DFT results

HSE06 on r²SCAN geometries gives a Zn atom (bonded to 4 O; 3.91 Å from the defect) at interstitial H (charge -1; as H on metal; nearest metals Zn at 1.7 Å, Zn at 1.8 Å, Zn at 1.9 Å, Zn at 2.4 Å and Ga at 3.1 Å) in amorphous InGaZnO_x (In/Ga/Zn molar ratio 1/3/6) (remark: such values missed their lab check; a learned potential made the glass; usually not the lowest form at this charge; includes a lasting rearrangement of the glass) a C_Q (e²qQ/h) of ⁶⁷Zn of -18.0 MHz.

r²SCAN predicts that a Zn atom (neighbours O at 1.94, 1.97, 2.05 and 2.49 Å; H at 1.73 Å; nearest metal Ga at 2.87 Å; 1.73 Å from the defect) at an O vacancy holding two H (charge 0; as two H on metals; the missing O was bonded to 2 In and 1 Ga; nearest metals In at 1.8 Å, Ga at 2.0 Å, In at 2.9 Å, Zn at 3.1 Å and In at 3.3 Å) in amorphous InGaZnO_x (In/Ga/Zn molar ratio 3/1/1) (remark: such values missed their lab check; a learned potential made the glass; includes a lasting rearrangement of the glass) has a C_Q (e²qQ/h) of ⁶⁷Zn of 11.1 MHz and an EFG tensor asymmetry of 0.40.

HSE06 on r²SCAN geometries predicts that a Zn atom (bonded to 4 O at 1.93 to 1.97 Å) in a-Ga-Zn-O (cation ratio Ga:Zn = 1:1) (undefected host, quenched structure no. 6) (remark: such values missed their lab check; a learned potential made the glass) has a C_Q (e²qQ/h) of ⁶⁷Zn of 26.6 MHz.

HSE06 on r²SCAN geometries gives a Zn atom (bonded to 4 O; 2.90 Å from the defect) at an O vacancy (charge 0; the missing O was bonded to 2 In and 2 Zn; nearest metals In at 1.5 Å, In at 2.0 Å, Zn at 2.5 Å, Zn at 2.9 Å and Zn at 3.0 Å) in a-In-Zn-O (cation ratio In:Zn = 1:3) (remark: such values missed their lab check; a learned potential made the glass; includes a lasting rearrangement of the glass) a C_Q (e²qQ/h) of ⁶⁷Zn of -17.2 MHz.

r²SCAN predicts that a Zn atom (bonded to 4 O at 1.90 to 2.05 Å) (the lower in coupling of 2 such) in amorphous InGaZnO_x (In/Ga/Zn molar ratio 1/1/2) (undefected host, quenched structure no. 7) (remark: such values missed their lab check; a learned potential made the glass) has a C_Q (e²qQ/h) of ⁶⁷Zn of -21.7 MHz and an EFG tensor asymmetry of 0.54.

HSE06 on r²SCAN geometries predicts that a Zn atom (bonded to 5 O at 2.02 to 2.13 Å) in amorphous InGaZnO_x (In/Ga/Zn molar ratio 5/1/6) (undefected host, quenched structure no. 7) (remark: such values missed their lab check; a learned potential made the glass) has a C_Q (e²qQ/h) of ⁶⁷Zn of 23.3 MHz.

HSE06 on r²SCAN geometries predicts that a Zn atom (bonded to 5 O at 1.94 to 2.20 Å) in amorphous InGaZnO_x (In/Ga/Zn molar ratio 4/1/1) (undefected host, quenched structure no. 5) (remark: such values missed their lab check; a learned potential made the glass) has a C_Q (e²qQ/h) of ⁶⁷Zn of 18.1 MHz.

LAK on r²SCAN geometries gives a Zn atom (bonded to 3 O; to 4 O without the defect; 1.88 Å from the defect) at an O vacancy (charge 0; the missing O was bonded to 2 In, 1 Ga and 1 Zn; nearest metals In at 1.7 Å, Zn at 1.9 Å, Ga at 2.1 Å, In at 2.7 Å and Zn at 3.7 Å) in amorphous InGaZnO_x (In/Ga/Zn molar ratio 2/1/3) (remark: such values missed their lab check; a learned potential made the glass) a C_Q (e²qQ/h) of ⁶⁷Zn of 20.9 MHz.

LAK on r²SCAN geometries gives a Zn atom (neighbours O at 1.96, 2.00, 2.03 and 2.04 Å; nearest metal Zn at 2.60 Å; 2.56 Å from the defect) at interstitial H (charge +1; as a hydroxyl; nearest metals Zn at 2.5 Å, Zn at 2.6 Å, Zn at 2.6 Å, Zn at 2.7 Å and Zn at 2.9 Å) in a-In-Zn-O (cation ratio In:Zn = 1:2) (remark: such values missed their lab check; a learned potential made the glass) a C_Q (e²qQ/h) of ⁶⁷Zn of 24.8 MHz and an EFG tensor asymmetry of 0.45.

HSE06 on r²SCAN geometries gives a Zn atom (bonded to 4 O; 3.91 Å from the defect) at an O vacancy (charge +2; the missing O was bonded to 1 In and 2 Zn; nearest metals Zn at 1.9 Å, Zn at 2.2 Å, Zn at 2.6 Å, In at 3.0 Å and In at 3.4 Å) in amorphous InGaZnO_x (In/Ga/Zn molar ratio 1/1/4) (remark: such values missed their lab check; a learned potential made the glass; the sign means little, as η is near 1) a C_Q (e²qQ/h) of ⁶⁷Zn of -20.3 MHz.

HSE06 on r²SCAN geometries predicts that a Zn atom (bonded to 4 O; 2.88 Å from the defect) at an O vacancy (charge +2; the missing O was bonded to 3 Ga; nearest metals Ga at 2.3 Å, Ga at 2.4 Å, Ga at 2.7 Å, Zn at 2.9 Å and Ga at 3.1 Å) in a-Ga-Zn-O (cation ratio Ga:Zn = 2:1) (remark: such values missed their lab check; a learned potential made the glass; includes a lasting rearrangement of the glass) has a C_Q (e²qQ/h) of ⁶⁷Zn of 16.3 MHz.

HSE06 on r²SCAN geometries predicts that a Zn atom (bonded to 4 O at 1.92 to 2.05 Å) (the higher in coupling of 2 such) in a-Ga-Zn-O (cation ratio Ga:Zn = 1:5) (undefected host, quenched structure no. 6) (remark: such values missed their lab check; a learned potential made the glass) has a C_Q (e²qQ/h) of ⁶⁷Zn of 20.0 MHz.

LAK on r²SCAN geometries predicts that a Zn atom (neighbours O at 1.92, 1.96 and 1.97 Å; H at 1.87 Å; nearest metal In at 2.96 Å; 1.87 Å from the defect) at an O vacancy holding one H (charge +1; as H on metal; the missing O was bonded to 2 In and 1 Zn; nearest metals In at 2.0 Å, Zn at 2.1 Å, In at 2.1 Å, Zn at 2.9 Å and Ga at 3.6 Å) in amorphous In-Ga-Zn oxide (In:Ga:Zn = 2:1:2) (remark: such values missed their lab check; a learned potential made the glass) has a C_Q (e²qQ/h) of ⁶⁷Zn of 27.4 MHz and an EFG tensor asymmetry of 0.20.

r²SCAN predicts that a Zn atom (bonded to 5 O at 1.94 to 2.16 Å) in a-In-Zn-O (cation ratio In:Zn = 2:1) (undefected host, quenched structure no. 3) (remark: such values missed their lab check; a learned potential made the glass) has a C_Q (e²qQ/h) of ⁶⁷Zn of -17.8 MHz and an EFG tensor asymmetry of 0.77.

HSE06 on r²SCAN geometries gives a Zn atom (bonded to 5 O at 1.99 to 2.36 Å) in a-In-Zn-O (cation ratio In:Zn = 1:1) (undefected host, quenched structure no. 5) (remark: such values missed their lab check; a learned potential made the glass) a C_Q (e²qQ/h) of ⁶⁷Zn of 20.7 MHz.

r²SCAN gives a Zn atom (bonded to 5 O; to 4 O without the defect; 3.63 Å from the defect) at an O vacancy (charge +2; the missing O was bonded to 4 Zn; nearest metals Zn at 2.1 Å, Zn at 2.4 Å, Zn at 2.5 Å, Zn at 3.1 Å and Zn at 3.2 Å) in amorphous In-Zn oxide (In:Zn = 1:5) (remark: such values missed their lab check; a learned potential made the glass; includes a lasting rearrangement of the glass) a C_Q (e²qQ/h) of ⁶⁷Zn of 18.9 MHz and an EFG tensor asymmetry of 0.63.